Formula, Symmetry, Case, Theory, Remark, Result
Fe₃CoNi, -, "(112̄0)-cut slab, t ≈ 7 Å, outermost Fe atoms replaced with Al", HSE, -, net magnetization 1.59 μB/atom
monoclinic Mg₂TeO₅, C2/c, "neutral Mg-on-Te antisite defect (MgTe), 48-atom supercell", GGA-PBEsol, -, cell spin magnetic moment 4 μ_B; largest single-site spin moment (m_max) 0.687 μ_B
tetragonal EuIr₂Si₂, I4/mmm, "(100) surface, 6.1 Å thick layer", HSE, -, E_vac − EF 4.29 eV
tetragonal Pt₂NiGa, P4/mmm, -, r²SCAN, -, lattice constant a 3.890 Å; cell parameter along the c axis 3.617 Å
La2CuO4, Cmce, "S substituting for O (6-fold site), 1 in 16", GGA-PBEsol, -, DOS near EF (about ±0.4 eV) 0.155 states/eV per atom
Pb5SnTe6, P-3m1, "Bi substituting for Pb (site 1 of 3), 1 in 15", BEEF-vdW, -, calculated largest gap near EF 0.667 eV; calculated energy of the lowest unoccupied state relative to the highest occupied state 0.000 eV
Ca2LaRuO6, R-3, "Ir substituting for Ru, 1 in 4", GGA-PBEsol, "doubtful: the moment doesn't fit the electron count, so bands are partly filled on this k-mesh", cell spin magnetic moment 6.872 μ_B; largest single-site spin moment (m_max) 1.903 μ_B
TaAu5, P4/mmm, -, EAM (force field), doubtful: it relaxed to a cell whose proportions differ from the given one's by over 8%; without LO-TO splitting, highest-frequency Γ mode without LO–TO splitting 123 cm^-1
La6ZnIn, I4/mmm, -, HSE, -, calculated bandgap energy 0.00 eV
hexagonal In₂SeS, P6₃mc, "2D sheet, number of layers: 1", HISS, -, electron effective mass m* 0.23 m_e
trigonal MgHgTe₂, P3m1, "(112̄0) surface, 9.2 Å thick layer", HSE, -, surface formation energy 0.20 J m-2
tetragonal Pd₉ZnBi₂, P4/mmm, "neutral Zn-on-Pd antisite defect (ZnPd) (site 4 of 4), 24-atom supercell, referenced to the pure elements", GGA-PBEsol, -, formation energy E_f -0.22 eV
trigonal Rb₂LiCrI₆, P3̄m1, "(101̄0) surface, 13.6 Å thick layer", TASK, -, net magnetization 0.30 μB/atom
stannite-type Cu₂ZnGeTe₄, -, "substitutional Pt on the Zn site (PtZn), 1 of 4 replaced", HSE, doubtful: it includes the strain energy of another functional's geometry, energy of substitution 1.30 eV
orthorhombic Co₂Pt, Pnma, "(100) surface, 5.1 Å thick layer", HSE03, "doubtful: the cells may be in different spin or electronic states, so their differences needn't come from the stated change", E_vac − EF 4.55 eV
monoclinic SrAsH, P2₁/m, "(110) surface, 15.8 Å thick layer", GGA-PBEsol, -, surface formation energy 0.37 J m-2